Computed values

Crystal	Space group	Case	Theory	Remark	Result	experiment
monoclinic HfO2	P2_1/c	Li in an interstitial position adjacent to substitutional Ti on the Hf site (Li_i–Ti_Hf), net spin 1 μB at charge +2 and 0 μB at charge +1	DFT-HSE06	the same atoms are lower as another defect; the host itself traps this carrier about as well	transition level above valence band (+2/+1) 0.27 eV; transition level below conduction band (+2/+1) 5.45 eV	-
zircon-type HfSiO4	-	substitutional P on the Si site adjacent to substitutional P on the Si site (PSi–PSi), in its lowest form at each charge	DFT-r2SCAN	the pair may not be bound; not checked against measurements	transition level above valence band (0/-2) 5.13 eV; pressure coefficient of the transition level's height above the valence band (0/-2) 19 meV/GPa; pressure coefficient of the transition level's depth below the conduction band (0/-2) 6 meV/GPa	-
ordered Mg0.5Zn0.5Se	P-4m2	Na in an interstitial position (Na_i), an ordered alloy	r²SCAN+rVV10 with HSE06 band edges + a hydrogenic model with r²SCAN's band mass	a lower state may be missing; the host's gap may be too narrow	transition level above valence band (+1/0) 2.90 eV; transition level below conduction band (+1/0) 0.04 eV	-
yttrium aluminum garnet (Y3Al5O12)	-	substitutional Br on the O site (BrO)	DFT-HSE06	a lower state may be missing; the host's gap may be too narrow; this method missed its lab check	transition level above valence band (+2/+1) 1.03 eV; transition level below conduction band (+2/+1) 5.26 eV	-
Dy2O3	Ia-3	interstitial Ni	DD-RSH-CAM	a lower state may be missing; less sure for a partly filled d or f shell; the carriers may be the host's own; a charge may not be stable; the host's gap may be too wide; this method missed its lab check	transition level above valence band (+4/+2) 0.46 eV; transition level below conduction band (+4/+2) 6.26 eV	-
ordered GeSe0.25S0.75	P-1, No. 2	Gd-on-Ge substitution, an ordered alloy, on the 2i site with 3 S neighbours at a mean 2.44 Å	DD-RSH-CAM + a hydrogenic model with r²SCAN's band mass	this method missed its lab check; 4f levels left out	transition level above valence band (+1/0) 1.54 eV; transition level below conduction band (+1/0) 0.03 eV	-
GaAl3P4	P-43m	Mo on Ga's site, an ordered alloy	DD-RSH-CAM	less sure for a partly filled d or f shell	transition level above valence band (+1/0) 1.38 eV; transition level below conduction band (+1/0) 1.08 eV; transition level above valence band (0/-1) 2.00 eV; transition level below conduction band (0/-1) 0.46 eV	-
monoclinic Ga2O3	-	substitutional Mg on the Ga site adjacent to substitutional Cl on the O site (MgGa–ClO), in its lowest form at each charge	HSEsol	not checked against measurements	transition level above valence band (+1/0) 0.40 eV; pressure coefficient of the transition level's height above the valence band (+1/0) -9 meV/GPa; pressure coefficient of the transition level's depth below the conduction band (+1/0) 53 meV/GPa	-
zincblende InP	-	substitutional Cr on the In site (CrIn), in its lowest form at each charge	DD-r²SCAN	-	transition level above valence band (0/-1) 0.94 eV; pressure coefficient of the transition level's height above the valence band (0/-1) 20 meV/GPa; pressure coefficient of the transition level's depth below the conduction band (0/-1) 68 meV/GPa	InP (F-43m): defect level above the valence band 0.96 eV (for Cr, acceptor)
monoclinic ZrO2	P21/c	Gd on Zr's site	DFT-HSE06	the host's gap may be too narrow; not checked against measurements; 4f levels left out	transition level above valence band (+1/-1) 0.90 eV; transition level below conduction band (+1/-1) 4.39 eV	-
4H-SiC	P6_3mc	substitutional Mg on the Si site adjacent to substitutional Ge on the Si site (MgSi–GeSi), on the hexagonal site of Si and the quasi-cubic site of Si, net spin 3 μB at charge +1 and 2 μB at charge 0	DFT-HSE06	the pair isn't bound at some charges	transition level above valence band (+1/0) 0.34 eV; transition level below conduction band (+1/0) 2.80 eV	-
diamond cubic Si	Fd-3m	C on Si's site next to S on Si's site, in its lowest form at each charge	DD-r²SCAN	-	transition level above valence band (+1/0) 0.41 eV; pressure coefficient of the transition level's height above the valence band (+1/0) -13 meV/GPa; pressure coefficient of the transition level's depth below the conduction band (+1/0) -4 meV/GPa	-
zinc-blende GaAs	F-43m	Pd on Ga's site, net spin 3 μB at charge 0 and 2 μB at charge -1	DFT-r2SCAN	the spin is unsure; this method missed its lab check	transition level above valence band (0/-1) 0.42 eV; transition level below conduction band (0/-1) 0.53 eV	-
InAl3As4	P-43m	I on As's site, an ordered alloy	DD-RSH-CAM	-	transition level above valence band (+2/0) 1.74 eV; transition level below conduction band (+2/0) 0.52 eV	-
zincblende GaP	F-43m	substitutional Rh on the Ga site (RhGa), net spin 2 μB at charge 0 and 3 μB at charge -1, in a metastable form at charge 0	DFT-HSE06	-	transition level above valence band (0/-1) 0.93 eV; transition level below conduction band (0/-1) 1.33 eV	-
tetragonal perovskite BaTiO3	-	substitutional Se on the O site (SeO), on the 1b site with 2 Ti neighbours at a mean 2.05 Å	DFT-HSE06	the perfect host is probably unstable at 0 K; the host's gap is unsure	transition level above valence band (+4/+2) 1.25 eV; transition level below conduction band (+4/+2) 2.09 eV; transition level above valence band (+2/0) 1.50 eV; transition level below conduction band (+2/0) 1.85 eV	-